| Formula | System | Method | Remark | log10[uptake rate on Ru(0001) / uptake rate on Al2O3] at 150 °C | log10[uptake rate on Ru(0001) / uptake rate on Al2O3] at 250 °C | log10[uptake rate on Ru(0001) / uptake rate on Al2O3] at 350 °C |
|---|---|---|---|---|---|---|
| pair of bare Ru(0001) and, as its reference, amorphous Al2O3 with 7.2 OH/nm² | initial uptake of bis(ethylcyclopentadienyl)ruthenium after the inhibitor acetic acid (100 Pa; a layer with a one-molecule gap in each cell wherever it stays), at 10 Pa precursor | transition-state theory on rev-vdW-DF2//r2SCAN+rVV10 (no better than guessing on published processes) | this method missed its lab check on sticking probabilities; first steps on ideal surfaces, not a film's selectivity; one patch of a glass that a learned potential made; the slab has a lower form; this approach missed its lab check on selectivity; uptake on Al2O3 is rough; uptake on Ru(0001) is rough | 17.9 | 14.7 | 12.5 |